Calculated properties

compound, space group, case, method, remark, surface energy γ [J/m2], expt.
Sc4InAl, P-6m2, "(11-20) surface plane, 9.8 Å thick", DFT (r2SCAN), -, 1.27, -
Sn3O4, Pbam, "(100) surface plane, 7.3 Å thick", vdW-DF-C09, doubtful: it includes the strain energy of another functional's geometry, 0.47, -
Sc2BiSbO8, Cmmm, "(010) surface, 10.4 Å film", TM, doubtful: it includes the strain energy of another functional's geometry, 0.83, -
Ru2NiGeSi2, P4/mmm, "(110) surface plane, 8.4 Å thick", BEEF-vdW, doubtful: it includes the strain energy of another functional's geometry, 1.08, -
VNi2Al, P4/mmm, "(110) surface plane, 7.5 Å thick", hybrid DFT (HSE06), doubtful: it includes the strain energy of another functional's geometry, 2.02, -
NbPd2, Immm, "(010) surface plane, 5.9 Å thick", DFT (PBEsol), -, 2.69, -
Fe2Ga3, P-3m1, "(0001) surface plane, 14.6 Å thick", HSEsol, doubtful: it includes the strain energy of another functional's geometry, 1.82, -
AgSn2Sb, R-3m, "(11-20) surface plane, 6.3 Å thick", hybrid DFT (HSE06), doubtful: it includes the strain energy of another functional's geometry, 0.46, -
LiNi2Si, Fm-3m, "(110) surface plane, 3.9 Å thick", PET-MAD-S 1.6 (machine-learned potential), -, 1.29, -
MoPd2, Cmcm, "(100) surface plane, 16.4 Å thick", r2SCAN+SOC, doubtful: it includes the strain energy of another functional's geometry, 2.34, -
Ti3W4, R-3m, "(0001) surface, 6.3 Å film", EAM (force field), -, 3.51, -
NbRhNi, Amm2, "(100) surface plane, 9.6 Å thick", DFT (PBEsol), -, 2.64, -
K2MgH4, I4/mmm, "(100) surface plane, 10.0 Å thick", PBEsol+D3(BJ), doubtful: it includes the strain energy of another functional's geometry, 0.57, -
TaNb2Al9, C2/m, "(100) surface, 8.6 Å film", DFT-LDA, doubtful: it includes the strain energy of another functional's geometry, 2.59, -
CrIr, Pmma, "(100) surface plane, 6.3 Å thick", rMS-RPBEl, doubtful: it includes the strain energy of another functional's geometry, 2.53, -
Zr2Sn, P4/nmm, "(100) surface plane, 10.2 Å thick", r2SCAN+rVV10, -, 2.00, -
YRhPdIn, F-43m, "(110) surface plane, 9.4 Å thick", hybrid DFT (HSE06), doubtful: it includes the strain energy of another functional's geometry, 1.04, -
YIrGa, Pnma, "(001) surface plane, 15.4 Å thick", DFT (PBEsol), -, 1.64, -
Ga6SbAs5, P31m, "(10-10) surface plane, 18.2 Å thick", PET-MAD-S 1.6 (machine-learned potential), -, 0.59, -
layered perovskite Sr2RuO4, I4/mmm, "(001) surface, 6.3 Å film", DFT (r2SCAN), -, 0.80, -
MnNi3, P63/mmc, "(0001) surface plane, 6.1 Å thick", HISS, doubtful: it includes the strain energy of another functional's geometry, 1.11, -
Mg4GaSn5, P4/mmm, "(110) surface plane, 7.1 Å thick", hybrid DFT (HSE06), doubtful: it includes the strain energy of another functional's geometry, 0.51, -
SnO2, Fd-3m, "(001) surface plane, 11.2 Å thick", DFT-LDA, -, 1.09, -
hcp Ni, P63/mmc, "(10-11) surface plane, 7.5 Å thick", vdW-DF2, -, 1.88, Ni (Fm-3m): mean surface energy = 1.82 J/m²
FePt2Ni6, C2/m, "(001) surface plane, 21.6 Å thick", SevenNet-0 (machine-learned potential), -, 1.60, -
Ta5Nb6Pd, Immm, "(001) surface plane, 20.6 Å thick", MACE-MPA-0 (machine-learned potential), -, 2.35, -
PtNiZn3, C2/c, "(001) surface plane, 8.6 Å thick", vdW-DF-cx, doubtful: it includes the strain energy of another functional's geometry, 1.92, -
Sc2S3, Fddd, "(001) surface plane, 10.9 Å thick", DFT (r2SCAN), -, 0.59, -
Pt5Au4, I4/mmm, "(100) surface plane, 8.5 Å thick", vdW-DF3-opt2, doubtful: it includes the strain energy of another functional's geometry, 1.96, -
In5As2Sb3, R-3m, "(11-20) surface plane, 6.1 Å thick", DFT (r2SCAN), doubtful: it includes the strain energy of another functional's geometry, 0.48, -
Sc2TeSe, P-6m2, "(11-20) surface plane, 3.9 Å thick", DFT (PBEsol), -, 0.59, -
Ga2BN2P, Imm2, "(100) surface plane, 8.0 Å thick", hybrid DFT (HSE06), -, 1.22, -